First-principles data

We ran r²SCAN on HSE06 geometries on a beryllium dopant on an aluminum site in sapphire (alumina) (charge 0, spin 1/2, about C1 symmetry, nucleus: O with 4 Al at 1.87 to 2.03 Å, 2.46 Å from the atom with the most spin) and found that its ¹⁷O CQ is -1.02 MHz and its Voronoi spin population of the atom is 0.152 electrons.
When C on O's site next to Sc on Hf's site in monoclinic HfO2 (P21/c) (charge +1, spin 1, on the O site with 3 Hf at a mean 2.08 Å, about C1 symmetry, nucleus: O with 4 Hf at 2.16 to 2.29 Å, 2.65 Å from the atom with the most spin) is calculated with r²SCAN on HSE06 geometries (remark: the ground state is unsure), the ¹⁷O CQ is -0.85 MHz and the Voronoi spin population of the atom is 0.028 electrons.